compound & system & method & remark & segregation energy at the most stable site, relative to a substitutional site in bulk Mo (negative = favorable segregation) [eV] \\
\hline
Ag at the [11̄0] Σ19 (116) symmetric tilt grain boundary in bcc Mo & one solute atom per 0.61 nm² & RPBE & the same calculation in r2SCAN missed its lab check & -1.29 \\